Calculations on the reaction Zn(C2H5)(dmap)* → Zn(dmap)* + C2H5* on Cu(111) (dmap: 1-dimethylamino-2-propoxide) with harmonic transition-state theory on rev-vdW-DF2 (remark: this method missed its lab check on barriers) yield a log10(k_f/s⁻¹) at 200 °C of 8.0, a log10(k_f/s⁻¹) at 300 °C of 8.7, a log10(k_f/s⁻¹) at 400 °C of 9.2, a log10 of the backward rate constant in site⁻¹ s⁻¹ at 300 °C and unit coverages of 9.0 and a log10 of the reactive sticking coefficient at 300 °C of 0.0.

Calculations on gaseous Ta(NEt2)3 (name: tris(diethylamido)tantalum) with ωB97X-D3(BJ) yield a distance between the central Ta atom and a coordinating N atom of 1.968 Å, a N-Ta-N bond angle (min.) of 118 deg and a largest angle subtended at Ta by two N atoms of 121 deg.

Calculations on an O atom (bonded to 2 In and 2 Ga; 2.79 Å from the defect) at an O vacancy holding one H (charge -1; as H on metal; the missing O was bonded to 3 In and 1 Ga; nearest metals Ga at 1.3 Å, In at 1.7 Å, In at 2.6 Å, In at 2.6 Å and In at 3.7 Å) in amorphous indium gallium oxide with an atomic In:Ga ratio of 3:1 with HSE06 on r²SCAN geometries (remark: such values missed their lab check; a learned potential made the glass; metals trap two of the electrons, and in HSE06 such forms are almost never as stable as charge +1) yield a ¹⁷O C_Q of -2.22 MHz.

With RPBE at r²SCAN's lattice, we obtain for N on O's site in α-Al2O3 (space group R-3c) (charge -1, C2 symmetry, local vibrational mode: the only one) (remark: its lab check passed, but had no case like this) a harm. freq. of 946 cm-1.

With r²SCAN, we obtain for Ga on Hf's site next to interstitial H in HfZrO4 (space group Pc) (polar orthorhombic phase, Hf and Zr in alternate (001) planes, charge 0, C1 symmetry, atom: the defect's H, with 1 O, 1 Zr and 1 Hf as neighbours) a single-atom spring constant k_max along the stiffest direction with all other atoms clamped of 42.0 eV/Å², an on-site force constant along the intermediate principal axis (all other atoms fixed) of 4.33 eV/Å², a smallest eigenvalue of the on-site force-constant matrix with all other atoms held fixed of 1.38 eV/Å² and a harmonic ZPE(H) − ZPE(D) of 89 meV.

With transition-state theory on r²SCAN on r²SCAN+rVV10 geometries, we obtain for one N2 molecule in Si32P4O74 model of phosphosilicate glass with one phosphorus atom per eight silicon atoms (remark: not checked against measurements; the glass is a bond-switching model; uncertain by an order of magnitude or more; a real film may be far more permeable) a log10 P (P in mol m⁻¹ s⁻¹ Pa⁻¹, dilute gas, 25 °C, median of 5 cells) of -34.2, a log10 P (P in mol m⁻¹ s⁻¹ Pa⁻¹, dilute gas, 200 °C, median of 5 cells) of -27.2, a log10 P (P in mol m⁻¹ s⁻¹ Pa⁻¹, dilute gas, 400 °C, median of 5 cells) of -23.6 and a log10 P (P in mol m⁻¹ s⁻¹ Pa⁻¹, dilute gas, 900 °C, median of 5 cells) of -19.8.

With GGA-PBEsol, we obtain for Ge-substituted Pca2₁ ZrO2, 6.25% of cation sites ((111) film with ε_xx = ε_yy = -1% in the film plane, one quasirandom Zr30Ge2O64 supercell, monodomain, index 1 for the long axis, index 3 for the polarization direction relative to fluorite) (remark: not checked against measurements) an effective piezoelectric coefficient d33,f of a clamped film along the film normal of -6.42 pm/V.

Calculations on Co replacing Si in 3C-SiC (space group F-43m) (defects of charge +1 at 1 × 10²⁰ cm⁻³, no scattering by free electrons or holes) with PBEsol (partly with r²SCAN force constants) + T-matrix and Boltzmann transport (remark: the same calculation in r2SCAN missed its lab check on dopants that give free carriers; the defect's scattering is probably a little low; from a small supercell, whose images affect the defect strongly) yield an average inverse relaxation time for phonon-defect scattering at 2 THz of 0.17 ns⁻¹, an average inverse relaxation time for phonon-defect scattering at 3 THz of 1.0 ns⁻¹, an average inverse relaxation time for phonon-defect scattering at 4 THz of 4.6 ns⁻¹, an average inverse relaxation time for phonon-defect scattering at 6 THz of 150 ns⁻¹, an average inverse relaxation time for phonon-defect scattering at 8 THz of 100 ns⁻¹ and an average inverse relaxation time for phonon-defect scattering at 12 THz of 83 ns⁻¹.